DFT results

InGaZnO<sub>4</sub> (amorphous, low density, 5.24 g/cm³), Ga atom (neighbours O at 1.85, 1.86, 1.88 and 1.91 Å; nearest metal Ga at 3.00 Å; 4.52 Å from the defect) at an O vacancy (charge +1; the missing O was bonded to 2 Ga and 1 Zn; nearest metals Ga at 1.6 Å, Ga at 1.8 Å, Zn at 2.0 Å, Zn at 3.1 Å and Ga at 3.7 Å)
functional: r²SCAN
remark: a learned potential made the glass; this form is never the stable one in HSE06
s-orbital spin population in the atom's PAW sphere: 0.003 electrons
p component of the local spin magnetization in the PAW sphere: 0.004 electrons
d spin density integrated over the atom's PAW sphere: 0.002 electrons

gas-phase reaction SbH2(NCO) → SbH + HNCO
functional: PBE0-D3(BJ)
imaginary frequency of the transition state (absolute value): 1333 1/cm
d(Sb-H) of the breaking bond in the transition state: 1.870 angstrom
d(Sb-N) of the breaking bond in the transition state: 2.231 angstrom
forming N-H bond length in the transition state: 1.314 angstrom

CF<sub>3</sub>CH<sub>2</sub> + CH<sub>3</sub>⁺ product channel in the gas-phase dissociation of CF<sub>3</sub>CH<sub>2</sub>CH<sub>3</sub>⁺, parent molecule: 1,1,1-trifluoropropane
functional: ωB97M-V//ωB97X-D3(BJ)
remark: not checked against measurements
ΔE of dissociation at 0 K: 2.23 eV

silicon carbide (F-43m), 30° Shockley partial dislocation, Burgers vector 1/6⟨112⟩, line along ⟨110⟩, glide plane (111), core structure: shuffle set, without the glide set's core column, dipole array with cores 14 Å apart
functional: r²SCAN
remark: not checked against measurements; the cell has little or no gap, so it may not be converged
shortest Si-C bond length at the Si core: 1.84 angstrom
longest Si–C bond length in the Si dislocation core: 1.96 angstrom

Ni(iPr-amd)2 adsorbed on Al/Ni-terminated NiAl(110) precovered with 0.6 iPr-amd per nm², 1.64 nm² cell, iPr-amd: N,N'-diisopropylacetamidinate
functional: rev-vdW-DF2
remark: this method missed its lab check on clean surfaces; it binds differently on the clean surface
change in adsorbate binding energy from the clean surface (positive = weakened, negative = strengthened): 0.98 eV

cubic aluminum phosphide, H atom occupying a P lattice site, uncharged defect, hydrogen relaxed away from the ideal site, effectively an interstitial with an adjacent vacancy
functional: r²SCAN
hydrogen–aluminum separation (2 closest Al atoms neighbouring H or its initial position): 1.80 angstrom
longitudinal force constant between H and each of the 2 nearest Al atoms neighboring it or its starting site: 2.1 eV/Å²
hydrogen–phosphorus separation (4 closest P atoms neighbouring H or its initial position): 3.12 angstrom
longitudinal force constant between H and each of the 4 nearest P atoms neighboring it or its starting site: 1.0 eV/Å²
H–Al distance (3rd to 4th nearest Al among the neighbors of H and of its initial site): 3.17 angstrom
longitudinal spring constant between hydrogen and its 3rd through 4th nearest aluminum atoms among the neighbors of its relaxed and initial positions: 0.2 eV/Å²

O vacancy near the amorphous HfO<sub>2</sub>/amorphous In<sub>3</sub>GaZn<sub>2</sub>O<sub>8</sub> interface, site in the amorphous HfO<sub>2</sub> film, 1.2 Å off interface 2, CN = 3 (Hf)
functional: r²SCAN
remark: one site in one model; shallow levels aren't counted; the defect moves or rebonds away from this site; a lower structure may be missing
most stable charge state over the full E<sub>F</sub> range of the a-In<sub>3</sub>GaZn<sub>2</sub>O<sub>8</sub> bandgap: 2 e

polar orthorhombic (Pca21) Hf<sub>0.75</sub>Zr<sub>0.25</sub>O<sub>2</sub> with La on 12.5% of the cation sites and compensating vacancies on 3.12% of the O sites, zero external stress, one Hf<sub>21</sub>Zr<sub>7</sub>La<sub>4</sub>O<sub>62</sub> SQS supercell, one domain, index 1 for the long axis and 3 for the polar axis, pointing along P relative to fluorite
functional: DFT-LDA
remark: not checked against measurements; functionals disagree widely
e33 piezoelectric coefficient: -0.66 C/m2

dissociation of aqueous [Cu(C<sub>2</sub>H<sub>4</sub>NO<sub>2</sub>)(H<sub>2</sub>O)] into H⁺ and [Cu(C<sub>2</sub>H<sub>4</sub>NO<sub>2</sub>)(OH)]⁻, ligand, in any protonation state: glycinate
functional: r2SCAN-D4/SMD//B3LYP-D4 with no outer waters and a literature proton hydration energy
remark: the same calculation in ωB97M-V/SMD missed its lab check; the method's mean absolute error on like measurements is 4.0 log units
acid ionization constant (pK_a) at 25 °C: 9.7

reaction Mo(CH3C(CH2)(CH3)N)((CH3)3CN)* → Mo((CH3)3CN)* + CH3C(CH2)(CH3)N* on Si-terminated tetragonal MoSi2(112)
functional: optB88-vdW//rev-vdW-DF2
remark: the same calculation in rev-vdW-DF2 missed its lab check; a much lower path may exist; no saddle, and the path may rise further
E<sub>max</sub>(proposed path) − E(adsorbed reactant): 1.13 eV

tin dioxide (P4<sub>2</sub>/mnm), slip on (001) with slip vector [110], d = 1.60 Å between the atomic planes on either side of the cut
functional: r²SCAN
remark: not checked against measurements; a relaxation didn't converge; the crystal came apart on this path, so it's no barrier to slip
unstable stacking fault energy γ<sub>usf</sub> with relaxation only normal to the slip plane: 4772 mJ/m²
fractional slip displacement at the energy maximum, relaxed only along the plane normal: 0.4
τ<sub>max</sub> (relaxed only along the normal): 34.13 GPa

W (110), bare, reaction [C5H14NSi]* + Mo(MeCp)(CO)2(NO) → MeCp* + [C5H14NSi]Mo(CO)2(NO)* (Mo(MeCp)(CO)2(NO) = dicarbonyl(methylcyclopentadienyl)(nitrosyl)molybdenum) at a full inhibitor layer of (dimethylamino)trimethylsilane (bound by SiMe3(NMe2) → SiC5H14N* + ½ H2; 2.0 per nm²), 1.48 nm² slab cell, gas phase at 10 Pa
functional: transition-state theory on optB88-vdW//r2SCAN+rVV10
remark: not checked against measurements; from a constrained structure, not a true saddle; with estimated vibrations
decadic logarithm of the rate coefficient in s⁻¹ for reaction out of the adsorbed state at 250 °C: -24.5

Mo (110), bare, reaction [C4H9S]* + MoCl5 → Cl* + [C4H9S]MoCl4* at a full inhibitor layer of butanethiol (bound by BuSH → C4H9S* + ½ H2; 5.9 per nm²), less one molecule per cell,, 1.54 nm² periodic slab model
functional: rev-vdW-DF2//r2SCAN+rVV10
remark: not checked against measurements; other bonds change too
ΔE<sub>rxn</sub> (separated reactants → adsorbed products): -4.27 eV

gaseous SnEt2Cl2⁺, doublet, cation of: dichlorodiethyltin
functional: ωB97X-D3(BJ)
zero-point energy correction: 3.566 eV

two-step (AB) thermal ALD of Ru on single-crystal Ru(0001), A = RuF5, B = CH3OH, doses: 10 Pa for 2 s then 100 Pa for 10 s, with 5 s purges
functional: a mean-field microkinetic model on r2SCAN+rVV10//rev-vdW-DF2 (worse than guessing on published processes)
remark: this model missed its lab check; self-limited growth; may be a numerical spike; the outcome rests on a by-product's vapour pressure, which is very unsure
net growth per cycle (GPC) of Ru at 200 °C: 3.6 atoms/nm²

transition state of the gas-phase protolysis Ir(MeCp)(cod) + HCl → Ir(cod)Cl + MeCpH, singlet path; MeCpH: 1-methylcyclopentadiene, cod: 1,5-cyclooctadiene
functional: ωB97X-D3(BJ)
length of the breaking Ir–C bond: 2.20 angstrom
Mayer bond index of the breaking Ir···C bond: 1.87
length of the breaking H–Cl bond: 2.02 angstrom
Mayer bond index of the breaking H···Cl bond: 0.22
forming Ir–Cl bond length: 3.51 angstrom
Mayer bond order of the forming Ir-Cl bond: 0.18

loss of a C atom from CCHC* to the Rh(111) surface, leaving CHC* + C*
functional: r2SCAN+rVV10//rev-vdW-DF2
remark: the same calculation in rev-vdW-DF2 missed its lab check; the slab's lower magnetic state isn't used
E<sub>a</sub> from the adsorbed reactant: 1.13 eV

WOCl<sub>4</sub>(a) + Si(a) → WOCl<sub>3</sub>(a) + SiCl(a) on tetragonal WSi<sub>2</sub>(112) (Si-terminated)
functional: rev-vdW-DF2
remark: the saddle has no imaginary mode on a rigid slab; the barrier may be far too high, as the path may not begin at the reactant's lowest pose
W–Cl distance in the transition state, breaking bond: 2.50 angstrom
Cl-Si bond length in the transition state (forming bond): 2.37 angstrom
net Bader charge on the adsorbate in the activated complex: -1.38 e
ZPVE correction to the forward barrier height: -0.01 eV

hydroxylated monoclinic HfO<sub>2</sub>(-111) surface (2.3 terminal OH/nm², 2.3 bridging OH/nm²), C atom (in C7H9Ru; bonded to 3 H and C) of the adsorbed product of the step O-H* + Ru(EtCp)(dmpd) → O-Ru(EtCp)* + Hdmpd (dmpd = 2,4-dimethylpentadienyl), adsorbed at a surface density of 0.76 × 10¹⁴ per cm²
functional: PBEsol ΔSCF on r2SCAN+rVV10 geometries
remark: not checked against measurements; the product may have lower forms
core-level C 1s binding-energy shift (relative to C bonded to 3 H and C in gaseous Ru(EtCp)(dmpd), 1.52 Å from its heavy neighbour): -0.52 eV

an O vacancy near the interface of orthorhombic Hf0.5Zr0.5O2(100) on amorphous SiO2, 1.8 Å into the amorphous SiO2 from interface 1, total charge 0, reaction: Si-Si + a free H atom → Si• + H-Si, or a bridge of H
functional: r²SCAN
remark: one path at one site in one model; an end point may not be fully relaxed; may include a change elsewhere in the stack; the path dips below its end; not checked against measurements
energy change of the reaction (products minus reactants): -0.44 eV

gaseous TiCl4(SMe2), name: tetrachloro(dimethyl sulfide)titanium
functional: ωB97X-D3(BJ)
shortest center-to-ligand Ti-Cl distance: 2.190 angstrom
maximum centre-to-ligand Ti–Cl distance: 2.201 angstrom
internuclear separation R(Ti–S): 2.623 angstrom
minimum Cl-Ti-Cl angle: 98 °
maximum Cl-Ti-Cl angle: 121 °
smallest angle between Ti–Cl and Ti–S bonds at the same Ti atom: 80 °

polar orthorhombic (Pca21) Hf<sub>0.5</sub>Zr<sub>0.5</sub>O<sub>2</sub> with Y on 6.25% of the cation sites and compensating vacancies on 1.56% of the O sites, (111) thin film under -3% biaxial strain, one quasirandom Hf<sub>15</sub>Zr<sub>15</sub>Y<sub>2</sub>O<sub>63</sub> supercell
functional: HSE06 on r2SCAN+rVV10 geometries
remark: not checked against measurements
computed bandgap (counting any defect levels): 4.87 eV

non-crystalline Ga-Zn oxide of metal composition Ga:Zn = 1:1, O atom (bonded to 4 Zn; 3.20 Å from the defect) at an O vacancy holding one H (charge -1; as H on metal; the missing O was bonded to 2 Ga and 2 Zn; nearest metals Ga at 1.3 Å, Zn at 1.8 Å, Zn at 2.1 Å, Zn at 3.2 Å and Zn at 3.4 Å)
functional: r²SCAN
remark: such values missed their lab check; a learned potential made the glass; metals trap two of the electrons, and in HSE06 such forms are almost never as stable as charge +1
¹⁷O quadrupolar coupling constant C_Q: 0.92 MHz
electric-field-gradient (EFG) asymmetry η: 0.80

Sn silicate Sn-O scission by H<sub>2</sub>O<sub>2</sub>(aq) (cluster model Sn(OH)<sub>3</sub>-OSi(OH)<sub>3</sub>, no O-O scission), with 3 extra explicit water molecules and 1 M etchant, route where the new group first attaches to the metal
functional: ωB97M-V/SMD//B3LYP-D4
remark: this method missed its lab check; includes the metal's uptake of water; the metal may hold too few waters; forms with a further bridge, which can be much lower, were left out
relative Gibbs energy of the pre-reactive complex (25 °C, separated reactants as zero): -40.0 kJ/mol
activation free energy from the separated reactants to the first transition state (Sn–O bond formation) at 25 °C: -14.8 kJ/mol
free-energy difference at 25 °C (first intermediate, with the bond intact and a non-water entering group attached to the metal, minus separated reactants): -28.2 kJ/mol
Gibbs free energy of TS2 (2 H transfers) relative to the separated reactants at 25 °C: 1.1 kJ/mol
second-intermediate free energy referenced to the free reactants (bond not yet broken, entering group other than water bonded to the metal, 25 °C): -11.4 kJ/mol
G<sub>rel</sub> of the 3rd TS (Sn-O bond-breaking step, T = 25 °C, zero at isolated reactants): 12.6 kJ/mol